Computed values

a-SiO₂ with one OH per six Si and one extra Ag atom (for q = -1, averaged over cells with only the lowest-energy site of each counted) was studied in DFT (r2SCAN) (remark: this method missed its lab check; the glass is a bond-switching model), where its nearest-neighbour distance from Ag equals 1.62 Å.